[r2SCAN] Ti3CN2 (P-3m1): ρλ product along [001] = 7.805 10⁻¹⁶ Ω m²
[r2SCAN] monoclinic PbSi3 (C2/m): crystallographic density D_x = 4.972 g/cc, average nearest-neighbor distance = 2.426 angstrom, cell parameter a = 13.59 angstrom, lattice parameter b = 4.093 angstrom, cell length c = 7.091 angstrom, interaxial angle β in the conventional cell = 99.29 deg
[PET-OMAD-S+D3(BJ) (machine-learned potential)] rhombohedral MgGa2Se4 (R-3m): cell volume per atom = 23 Å³/atom
[HSEsol] cubic Y3LuO (Pm-3m): calculated band gap = 0.0 eV